Formula; Symmetry; System; Functional; Result
rutile titania; -; iridium substitutional on titanium, charge +1, spin 1, about D2h symmetry, nucleus: O with 3 Ti at 1.88 to 1.99 Å, 5.39 Å from the atom with the most spin, mean of 4 alike; r2SCAN on HSE06 geometries; net spin on the atom (in its Voronoi cell) 0.005 electrons
alpha-aluminium oxide; R-3c, no. 167; yttrium substitutional on aluminum next to a lanthanum substitutional on aluminum, charge -1, spin 1/2, about C1 symmetry, nucleus: La with 9 O at 2.18 to 3.06 Å, part of the defect, 3.37 Å from the atom with the most spin; r2SCAN on HSE06 geometries; net spin on the atom (in its Voronoi cell) 0.244 electrons
beta-gallia; C2/m, no. 12; interstitial hydrogen atom next to a lithium substitutional on gallium, charge +1, spin 1, on the Ga site with 4 O at a mean 1.84 Å, about Cs symmetry, nucleus: Ga with 4 O at 1.82 to 1.89 Å, 1.89 Å from the atom with the most spin, mean of 2 alike; DFT-HSE06; "net spin on the atom (in its Voronoi cell) -0.006 electrons; net s spin on the atom (in its PAW sphere) -0.005 electrons; net p spin on the atom (in its PAW sphere) -0.010 electrons; net d spin on the atom (in its PAW sphere) 0.005 electrons"
4H-carborundum; P6_3mc, no. 186; scandium substitutional on silicon next to an oxygen substitutional on carbon, 4H polytype, charge 0, spin 1/2, on the hexagonal site of C and the quasi-cubic site of Si, about C1 symmetry, nucleus: Sc with 1 O at 2.05 Å and 3 C at 2.11 to 2.15 Å, part of the defect, 3.05 Å from the atom with the most spin; DFT-HSE06; "net spin on the atom (in its Voronoi cell) 0.097 electrons; net s spin on the atom (in its PAW sphere) 0.003 electrons; net p spin on the atom (in its PAW sphere) 0.013 electrons; net d spin on the atom (in its PAW sphere) 0.044 electrons"